PdAgNiIn (P3m1) was studied in PET-OMat-S (machine-learned potential), where its minimum optical phonon frequency ω_min at the Γ point (imaginary modes negative) equals 65.55 cm-1. IrCo2Al (P4/mmm) was studied in DFT (LDA), where its density of states N(E) averaged over approximately EF ± 0.2 eV equals 1.146 states/eV per atom, its mean Fermi speed equals 2.393 10⁵ m/s, its near-EF spin polarization equals 10.63 % and its largest atomic spin magnetic moment equals 0.893 Bohr magnetons. Within HSE06@PBE, Cs2PdBr4 (cesium tetrabromopalladate(II)) (P4/mmm) is found to have a calculated direct gap Eg,dir of 2.868 eV. AlTaO4 (aluminum tantalate) (C2/m) was studied in WC, where its calculated direct gap Eg,dir equals 4.393 eV.